First-principles data

monoclinic HfO₂ (#14), defect pair of a fluorine substitutional on oxygen and a nitrogen substitutional on oxygen, charge +1, spin 1/2, on the O site with 3 Hf at a mean 2.08 Å and the O site with 3 Hf at a mean 2.08 Å, about C1 symmetry, nucleus: Hf with 6 O at 2.03 to 2.24 Å and 1 N at 2.18 Å, 2.18 Å from the atom with the most spin / DD-PBE0 on HSE06 geometries (remark: this charge is never the stable one) / net spin on the atom (in its Voronoi cell): -0.007 electrons